Li2MgAg4Zn in R-3m, neutral Mg-on-Li antisite, 32-atom cell
functional: GGA-PBE
mean radial displacement of the defect's first coordination shell (positive outward): 0.026 Å
displacement d_max of the most displaced host atom: 0.060 Å